Computed values

Within rev-vdW-DF2 on r²SCAN+rVV10 geometries, one triplet O2 molecule in a-SiO2 with a low mass density (at the migration bottleneck of one glass model, centred 3.15 Å from the nearest atom before gas insertion, tightest contact 3.12 Å from guest O to host O) (remark: not checked against measurements; the glass is a bond-switching model; the search can miss sites where the gas takes an electron or reacts; the top is approximate, as no saddle converged) is found to have a permeation activation energy EP (maximum along the most favorable pathway through the glass, measured from the free gas) of -0.16 eV and an activation energy for diffusion, from the most stable site to the top of the easiest path through the glass of 0.07 eV.
One NH3 molecule in amorphous SiOCN containing 11 atomic percent hydrogen (modeled as Si40O40N18C10H14) (passing through a ring of 10 Si, 4 C and 6 O at one cell's bottleneck, centered 1.13 Å from the nearest atom of the glass before gas insertion, closest approach H to H 1.95 Å) was studied in PBE0-D3(BJ) on r²SCAN+rVV10 geometries (remark: not checked against measurements; the glass is a bond-switching model), where its permeation activation energy EP (maximum along the most favorable pathway through the glass, measured from the free gas) equals 0.52 eV and its activation energy for diffusion, from the most stable site to the top of the easiest path through the glass equals 1.17 eV.
One Ne atom in BPSG oxide with atomic ratios B/Si = 3/14 and P/Si = 2/14 (simulation cell Si28B6P4O75) (bottleneck ring of one model cell (7 Si, 1 B, 3 P, 11 O), center-to-nearest-atom distance 2.42 Å in the undisturbed glass, minimum contact distance 2.53 Å (Ne···O)) was studied in r²SCAN on r²SCAN+rVV10 geometries (remark: not checked against measurements; the glass is a bond-switching model), where its permeation activation energy EP (maximum along the most favorable pathway through the glass, measured from the free gas) equals 0.23 eV and its activation energy for diffusion, from the most stable site to the top of the easiest path through the glass equals 0.29 eV.
One N2 molecule in fluorosilicate glass (SiOF) with 7% F (modelled as Si36F8O68) was studied in PBE0-D3(BJ) on r²SCAN+rVV10 geometries (remark: not checked against measurements; the glass is a bond-switching model), where its median of ETS − E_gas for permeation over 5 cells (TS: highest point of the easiest path through the glass, gas: free-gas reference state) equals 0.62 eV and its diffusion energy barrier ΔE_diff (top of the easiest pathway through the glass, with the lowest-energy site as zero), median value for 5 cells equals 0.86 eV.
One triplet O2 molecule in OSG (SiCOH) with one methyl group per Si atom (modeled as Si22C22O33H66) (at the bottleneck of one simulation cell, centered 1.68 Å from the nearest atom of the unperturbed glass, shortest guest–host contact O···H 2.18 Å) was studied in r²SCAN on r²SCAN+rVV10 geometries (remark: not checked against measurements; the glass is a bond-switching model; the search can miss sites where the gas takes an electron or reacts; what the saddle joins is unconfirmed; the barrier is only a lower bound for its path; a lower path may be missing; the top is approximate, as no saddle converged), where its permeation activation energy EP (maximum along the most favorable pathway through the glass, measured from the free gas) equals 0.53 eV and its activation energy for diffusion, from the most stable site to the top of the easiest path through the glass equals 0.55 eV.
One Ne atom in amorphous organosilicate dielectric (SiCOH) averaging 0.67 methyl groups per silicon atom (simulated as Si27C18O45H54) was studied in rev-vdW-DF2 on r²SCAN+rVV10 geometries (remark: not checked against measurements; the glass is a bond-switching model; in some cells a lower path may be missing, or the top is approximate, as no saddle converged), where its median of ETS − E_gas for permeation over 5 cells (TS: highest point of the easiest path through the glass, gas: free-gas reference state) equals 0.11 eV and its diffusion energy barrier ΔE_diff (top of the easiest pathway through the glass, with the lowest-energy site as zero), median value for 5 cells equals 0.22 eV.
One HCl molecule in H12Si108 model of a-Si:H with 10% H (bottleneck of a single cell, Si16 ring, center 1.29 Å from nearest unperturbed host atom, min. contact H–H 1.34 Å) was studied in r²SCAN+rVV10 (remark: not checked against measurements; a learned potential made the glass; for the intact gas, which may also react with the glass), where its permeation activation energy EP (maximum along the most favorable pathway through the glass, measured from the free gas) equals 1.88 eV, its activation energy for diffusion, from the most stable site to the top of the easiest path through the glass equals 1.85 eV and its ΔE_ZPE for the barrier to permeation equals 0.05 eV.
Within r²SCAN+rVV10, one He atom in Si44N62H26 model of a-SiN:H with 20% hydrogen content (in one cell's bottleneck window, ringed by 9 silicon and 9 nitrogen atoms, centered 1.5 Å from the nearest atom of the unperturbed matrix, closest approach 1.73 Å between helium and hydrogen) (remark: not checked against measurements; the glass is a bond-switching model) is found to have a permeation activation energy EP (maximum along the most favorable pathway through the glass, measured from the free gas) of 0.46 eV, an activation energy for diffusion, from the most stable site to the top of the easiest path through the glass of 0.44 eV and a ΔE_ZPE for the barrier to permeation of 0.06 eV.
One HF molecule in amorphous phosphosilicate with a 1:8 phosphorus-to-silicon atom ratio (represented by Si32P4O74) (one amorphous cell, at its Si7O7 ring bottleneck, nearest atom 2.52 Å from the center in the gas-free matrix, minimum penetrant–matrix distance H–O 1.80 Å) was studied in r²SCAN+rVV10 (remark: not checked against measurements; the glass is a bond-switching model), where its permeation activation energy EP (maximum along the most favorable pathway through the glass, measured from the free gas) equals -0.30 eV, its activation energy for diffusion, from the most stable site to the top of the easiest path through the glass equals 0.52 eV and its ΔE_ZPE for the barrier to permeation equals 0.08 eV.
Within rev-vdW-DF2 on r²SCAN+rVV10 geometries, one N2 molecule in sp²-bonded amorphous phase of BN (at one cell's bottleneck, in a ring of 8 B and 8 N atoms, centred 2.1 Å from the nearest atom of the undisturbed glass, closest contact N to B 1.97 Å) (remark: not checked against measurements; the glass is a bond-switching model; for the intact gas, which may also react with the glass) is found to have a permeation activation energy EP (maximum along the most favorable pathway through the glass, measured from the free gas) of 1.65 eV and an activation energy for diffusion, from the most stable site to the top of the easiest path through the glass of 1.55 eV.
Within r²SCAN+rVV10, one H2O molecule in a-Ga2O3 (remark: not checked against measurements; a learned potential made the glass; for the intact gas, which may also react with the glass; may be too low, as a cell with no path isn't counted; in some cells the gas reacts beyond the saddle, or one of the path's saddles is unconfirmed, so the barrier may be too low) is found to have a barrier to permeation (highest point of the easiest path through the glass, relative to the free gas, median from one cell) of 2.11 eV and a barrier to permeation with zero-point energy (highest point of the easiest path through the glass, relative to the free gas, median from one cell) of 2.24 eV.
Within rev-vdW-DF2 on r²SCAN+rVV10 geometries, one Ar atom in a-ZrO2 (one amorphous cell, at its Zr5O5 ring bottleneck, nearest atom 1.75 Å from the center in the gas-free matrix, minimum penetrant–matrix distance Ar–O 2.45 Å) (remark: not checked against measurements; a learned potential made the glass; bonds of the glass change; a lower path may be missing) is found to have a permeation activation energy EP (maximum along the most favorable pathway through the glass, measured from the free gas) of 5.22 eV and an activation energy for diffusion, from the most stable site to the top of the easiest path through the glass of 3.78 eV.
Within PBE0-D3(BJ) on r²SCAN+rVV10 geometries, one HF molecule in CH2-bridged OSG (SiCOH) with CH2 at 25% of the bridging sites (modeled as Si32C16O48H32) (one amorphous cell, at its Si7O7 ring bottleneck, nearest atom 2.42 Å from the center in the gas-free matrix, minimum penetrant–matrix distance H–O 1.59 Å) (remark: not checked against measurements; the glass is a bond-switching model) is found to have a permeation activation energy EP (maximum along the most favorable pathway through the glass, measured from the free gas) of -0.10 eV and an activation energy for diffusion, from the most stable site to the top of the easiest path through the glass of 0.44 eV.
One Ne atom in a-TiO2 was studied in r²SCAN on r²SCAN+rVV10 geometries (remark: not checked against measurements; a learned potential made the glass; in some cells the barrier is only a lower bound for its path, or the top is approximate, as no saddle converged), where its median of ETS − E_gas for permeation over 5 cells (TS: highest point of the easiest path through the glass, gas: free-gas reference state) equals 2.09 eV and its diffusion energy barrier ΔE_diff (top of the easiest pathway through the glass, with the lowest-energy site as zero), median value for 5 cells equals 1.78 eV.
Within r²SCAN+rVV10, one CH4 molecule in amorphous carbon hydrogenated to 36 at.% H (model composition C96H54) (remark: not checked against measurements; the glass is a bond-switching model; in some cells a lower path may be missing) is found to have a median of ETS − E_gas for permeation over 5 cells (TS: highest point of the easiest path through the glass, gas: free-gas reference state) of 2.41 eV, a median ZPE-corrected permeation barrier over 5 cells, from the free gas to the highest point of the easiest path through the amorphous network of 2.57 eV, a diffusion energy barrier ΔE_diff (top of the easiest pathway through the glass, with the lowest-energy site as zero), median value for 5 cells of 2.56 eV and a migration energy Em including zero-point energy (highest point of the easiest path across the glass, relative to the most stable site, 5-cell median) of 2.69 eV.
One HCl molecule in a-Si4O5N2 (at the bottleneck of one simulation cell, within a ring of 7 Si, 3 N and 4 O, centered 2.23 Å from the nearest atom of the unperturbed glass, shortest contact H···O 1.62 Å) was studied in rev-vdW-DF2 on r²SCAN+rVV10 geometries (remark: not checked against measurements; a learned potential made the glass; for the intact gas, which may also react with the glass; the top is approximate, as no saddle converged), where its permeation activation energy EP (maximum along the most favorable pathway through the glass, measured from the free gas) equals 1.44 eV and its activation energy for diffusion, from the most stable site to the top of the easiest path through the glass equals 1.56 eV.
Within PBE0-D3(BJ) on r²SCAN+rVV10 geometries, one H2 molecule in a-HfSiO4 (at the bottleneck of one simulation cell, within a ring of 2 Hf, 4 Si and 6 O, centered 1.89 Å from the nearest atom of the unperturbed glass, shortest contact H···O 2.26 Å) (remark: not checked against measurements; a learned potential made the glass) is found to have a permeation activation energy EP (maximum along the most favorable pathway through the glass, measured from the free gas) of 0.69 eV and an activation energy for diffusion, from the most stable site to the top of the easiest path through the glass of 0.80 eV.
Within r²SCAN on r²SCAN+rVV10 geometries, one HF molecule in hydrogen-free a-SiOC containing 9 at.% carbon (Si42C10O64 cell) (at the bottleneck of one simulation cell, within a ring of 10 Si, 1 C and 9 O, centered 2.41 Å from the nearest atom of the unperturbed glass, shortest contact H···O 1.63 Å) (remark: not checked against measurements; the glass is a bond-switching model; for the intact gas, which may also react with the glass; one of the path's saddles is unconfirmed, so the barrier may be too low) is found to have a permeation activation energy EP (maximum along the most favorable pathway through the glass, measured from the free gas) of -0.07 eV and an activation energy for diffusion, from the most stable site to the top of the easiest path through the glass of 0.35 eV.
One CO2 molecule in OSG (SiCOH) with one methyl group per three Si atoms (modeled as Si30C10O55H30) (at the bottleneck of one simulation cell, centered 1.24 Å from the nearest atom of the unperturbed glass, shortest guest–host contact C···H 2.37 Å) was studied in r²SCAN on r²SCAN+rVV10 geometries (remark: not checked against measurements; the glass is a bond-switching model; one of the path's saddles is unconfirmed, so the barrier may be too low), where its permeation activation energy EP (maximum along the most favorable pathway through the glass, measured from the free gas) equals 0.42 eV and its activation energy for diffusion, from the most stable site to the top of the easiest path through the glass equals 0.59 eV.
One CO2 molecule in amorphous SiO2 with one OH group to six Si (modelled as Si36O75H6) (at one cell's bottleneck, in a ring of 10 Si and 10 O atoms, centred 2.44 Å from the nearest atom of the undisturbed glass, closest contact C to O 2.59 Å) was studied in r²SCAN on r²SCAN+rVV10 geometries (remark: not checked against measurements; the glass is a bond-switching model), where its permeation activation energy EP (maximum along the most favorable pathway through the glass, measured from the free gas) equals 0.54 eV and its activation energy for diffusion, from the most stable site to the top of the easiest path through the glass equals 0.77 eV.
One H2 molecule in amorphous SiBCN with 8% H (modelled as Si28B24N54C8H10) (at one cell's bottleneck, in a ring of 8 Si, 3 B and 11 N atoms, centred 1.91 Å from the nearest atom of the undisturbed glass, closest contact H to H 1.86 Å) was studied in rev-vdW-DF2 on r²SCAN+rVV10 geometries (remark: not checked against measurements; the glass is a bond-switching model; for the intact gas, which may also react with the glass), where its permeation activation energy EP (maximum along the most favorable pathway through the glass, measured from the free gas) equals 0.38 eV and its activation energy for diffusion, from the most stable site to the top of the easiest path through the glass equals 0.58 eV.
Within rev-vdW-DF2 on r²SCAN+rVV10 geometries, one H2O molecule in hydrogenated amorphous silicon carbonitride (SiCN:H) with 39% H (modelled as Si36N22C28H54) (at one cell's bottleneck, centred 1.94 Å from the nearest atom of the undisturbed glass, closest contact H to H 1.90 Å) (remark: not checked against measurements; the glass is a bond-switching model; for the intact gas, which may also react with the glass) is found to have a permeation activation energy EP (maximum along the most favorable pathway through the glass, measured from the free gas) of 0.09 eV and an activation energy for diffusion, from the most stable site to the top of the easiest path through the glass of 0.68 eV.
Within r²SCAN+rVV10, one He atom in a-Si3N4 (one amorphous cell, at its Si4N4 ring bottleneck, nearest atom 1.75 Å from the center in the gas-free matrix, minimum penetrant–matrix distance He–N 1.98 Å) (remark: not checked against measurements; a learned potential made the glass) is found to have a permeation activation energy EP (maximum along the most favorable pathway through the glass, measured from the free gas) of 2.18 eV, an activation energy for diffusion, from the most stable site to the top of the easiest path through the glass of 2.11 eV and a ΔE_ZPE for the barrier to permeation of 0.10 eV.
One H2 molecule in a-TiSi2O6 (at the bottleneck of one simulation cell, within a ring of 2 Ti, 4 Si and 6 O, centered 1.94 Å from the nearest atom of the unperturbed glass, shortest contact H···O 2.26 Å) was studied in rev-vdW-DF2 on r²SCAN+rVV10 geometries (remark: not checked against measurements; a learned potential made the glass), where its permeation activation energy EP (maximum along the most favorable pathway through the glass, measured from the free gas) equals 0.40 eV.
One triplet O2 molecule in a-Si2N2O (bottleneck in one amorphous cell, ringed by 5 Si, 4 N and 1 O atoms, centred 1.9 Å from the closest atom of the unperturbed matrix, shortest contact d(O–O) = 2.20 Å) was studied in PBE0-D3(BJ) on r²SCAN+rVV10 geometries (remark: not checked against measurements; a learned potential made the glass; the search can miss sites where the gas takes an electron or reacts; for the intact gas, which may also react with the glass; the gas is partly an ion, which semilocal DFT favours), where its permeation activation energy EP (maximum along the most favorable pathway through the glass, measured from the free gas) equals 3.94 eV and its activation energy for diffusion, from the most stable site to the top of the easiest path through the glass equals 3.80 eV.